Simulation summary

Calculations on InCo$_{2}$NaS$_{4}$ (P$\bar{3}$m1) with r2SCAN meta-GGA yield an energy lowering from the trial's own spin structure to the most stable one found, whether collinear or non-collinear of 3.5 meV per magnetic atom, a frozen-geometry noncollinear (NCL) energy gain of 3.3 meV per magnetic atom, an angle between the nearest non-collinear spins of 120 degrees, an energy gain of noncollinear order over the lowest collinear state of 2.8 meV per magnetic atom, an energy lowering from the most stable planar or collinear to a non-coplanar spin structure of 0.0 meV per magnetic atom and a ΔE = E(FM) − E(lowest order, noncollinear included) of 118 meV per magnetic atom. Calculations on KCrS2 (R-3m) with r2SCAN meta-GGA yield an energy lowering from the trial's own spin structure to the most stable one found, whether collinear or non-collinear of 0.0 meV per magnetic atom, a frozen-geometry noncollinear (NCL) energy gain of 0.0 meV per magnetic atom, an energy gain of noncollinear order over the lowest collinear state of 0.0 meV per magnetic atom, an energy lowering from the most stable planar or collinear to a non-coplanar spin structure of 0.0 meV per magnetic atom, a ΔE = E(FM) − E(lowest order, noncollinear included) of 0.0 meV per magnetic atom and a magnetisation μ₀M with spins free to rotate of 0.43 T.